First-principles data

HfMgZn₄ in Pmma, orthorhombic, (001) plane strained biaxially by -0.75% | PBE | density of states within about 0.4 eV of the Fermi energy: 0.496 states/eV per atom | energy relative to the unstrained structure: 1.081 meV atom⁻¹ | average in-plane stress (tensile positive): -1.279 GPa